## germanium, divacancy (V2), at the measured lattice, charge -3, spin 1/2, about C1 symmetry, nucleus: Ge with 3 Ge at 2.49 to 2.53 Å, 4.29 Å from the atom with the most spin
DD-PBE0 on HSE06 geometries results
remark: probably depends on the cell's size; sensitive to the k-mesh; rough, as it's sensitive to the k-mesh; the isotropic part lacks core polarization
isotropic ⁷³Ge hyperfine coupling a: 4.89 MHz
axial ⁷³Ge hyperfine coupling b (A∥ = a + 2b): 0.35 MHz

## initially unpassivated aluminum (111) surface with hydrogen adsorbed to an areal density of 1.2 atoms/nm², simulation cell with a 0.83 nm² cross-section parallel to the surface
r2SCAN+rVV10 results
mean Bader charge (added H bonded to 3 Al, in an fcc hollow): -1.00 e
mean H-Al bond length (added H bonded to 3 Al, in an fcc hollow): 1.904 Å

## P63mc 4H-SiC with 2.78% Bi occupancy of the Si sublattice (1.3×10²¹ cm⁻³), dopants: neutral and periodic, site: quasi-cubic, neighbors: 4 C, lattice: undoped r2SCAN, site symmetry: 3m, SOC: off
HSE06 on r2SCAN geometries results
remark: not checked against measurements; another form is close in energy, and other methods may prefer it; its carriers are neither clearly free nor bound
shift on doping of the lowest level into which the conduction band edge splits: -0.316 eV
spectral weight of the lowest level into which the conduction band edge splits: 45 %
shift on doping of the second-lowest level into which the conduction band edge splits: -0.031 eV
spectral weight of the second-lowest level into which the conduction band edge splits: 45 %

## densified amorphous SiO2, one H2 molecule, at one cell's lowest site, centred 3 Å from the nearest atom of the undisturbed glass, closest contact H to O 2.84 Å
PBE0-D3(BJ) on r2SCAN+rVV10 geometries results
remark: not checked against measurements; the glass is a bond-switching model
solution energy (from the free gas, negative if bound): -0.15 eV

## amorphous InGaZnO4, Zn atom (neighbours O at 1.91, 1.98, 1.98 and 2.09 Å; nearest metal Zn at 2.98 Å; 2.79 Å from the defect) at interstitial H (charge +1; as a hydroxyl; nearest metals In at 2.4 Å, In at 2.7 Å, Zn at 2.8 Å, Ga at 2.8 Å and In at 2.9 Å)
HSE06 on r2SCAN geometries results
remark: such values missed their lab check; a learned potential made the glass
quadrupole coupling C_Q of ⁶⁷Zn: -26.1 MHz
field-gradient asymmetry η: 0.39

## 5-layer stack of MoS2 in AbA BcB CaC AcA CaC stacking, stacking listed bottom to top, anions in uppercase
r2SCAN+rVV10 results
remark: not checked against measurements
mean electrostatic potential at layer 2's atoms minus layer 1's (from the bottom): -47.3 mV
electron transfer upward from layer 1 to layer 2: 1.69 ×10¹² cm⁻²
mean electrostatic potential at layer 3's atoms minus layer 2's (from the bottom): -56.6 mV
electron transfer upward from layer 2 to layer 3: 1.78 ×10¹² cm⁻²
mean electrostatic potential at layer 4's atoms minus layer 3's (from the bottom): -1.5 mV
electron transfer upward from layer 3 to layer 4: -0.02 ×10¹² cm⁻²

## the gas-phase dissociation SnCl3(NC4H8) → SnCl2(NC4H8) + Cl, ligand: pyrrolidino
PBE0-D3(BJ)//ωB97X-D3(BJ) results
remark: not checked against measurements
bond dissociation energy at 0 K: 3.07 eV

## zinc blende GaN doped with 8.33% In on the cation sites, stress-free, Ga44In4N48 SQS supercell, one configuration
DFT-LDA results
remark: the same calculation in HSE06 missed its lab check
computed band gap (counting any defect levels): 1.64 eV

## surface reaction Co(CH2CHCH2)_ads → Co(CH2CHCH)_ads + H_ads on single-crystal Co(0001)
rev-vdW-DF2 results
remark: this method puts whole depositions too far uphill
reaction energy (each species adsorbed separately): -0.14 eV

## gallium nitride, zinc replacing gallium, total magnetization (μB): 1 for q = 0, 0 for q = -1
r2SCAN meta-GGA results
remark: depends on the cell's size; such barriers missed their lab check, and real ones can be far lower
Marcus capture barrier (hole capture at charge -1): 0.00 eV

## Ca3Rh8B6 in Fmmm, no. 69, r2SCAN-optimized geometry with lattice parameters a < b < c
DFT (PBEsol) results
mean Fermi velocity: 4.64 ×10⁵ m/s

## a-InGaO (In:Ga = 1:1), O atom (bonded to 1 In and 2 Ga; 3.63 Å from the defect) at interstitial H (charge -1; as H on metal; nearest metals In at 1.8 Å, Ga at 2.3 Å, Ga at 2.9 Å, In at 3.0 Å and Ga at 3.2 Å)
r2SCAN meta-GGA results
remark: not checked against measurements; a learned potential made the glass; usually not the lowest form at this charge; without the cell's charged background, about 0.2 eV higher per unit of positive charge; with the core hole its sign may differ
initial-state O 1s binding-energy shift (relative to its element's mean in the defect-free film): -0.12 eV
initial-state O 1s binding-energy shift (relative to the same atom without the defect): -0.03 eV